## triclinic Ag$_5$Al$_2$ [P-1]
GGA-PBEsol results
unit cell dimension a: 4.828 angstrom
unit-cell edge length b: 4.927 angstrom
length of lattice vector c: 5.013 angstrom
volumetric mass density: 8.700 g cm⁻³
mean nearest-neighbor separation: 2.742 angstrom

## L12 FePt3 [Pm-3m]
GGA-PBEsol results
remark: not the ground state
unit cell dimension a: 3.856 angstrom
volumetric mass density: 18.56 g cm⁻³
mean nearest-neighbor separation: 2.727 angstrom
minimum first-shell distance around Fe: 2.727 angstrom
maximum distance from Fe to its first-shell neighbors: 2.727 angstrom
observed: a = 3.86 Å (L1_2 cubic), density = 18.41 g/cm³ (isoferroplatinum, calculated from X-ray cell)

## tetragonal CdZrN$_2$ [I4$_1$/amd]
HSE06 results
unit cell dimension a: 4.543 angstrom
length of lattice vector c: 9.989 angstrom
volumetric mass density: 7.464 g cm⁻³
mean nearest-neighbor separation: 2.225 angstrom
minimum first-shell distance around N: 2.204 angstrom
maximum distance from N to its first-shell neighbors: 2.290 angstrom

## cubic Pt$_2$Cu [Fd-3m]
r²SCAN results
unit cell dimension a: 7.296 angstrom
volumetric mass density: 15.52 g cm⁻³
mean nearest-neighbor separation: 2.728 angstrom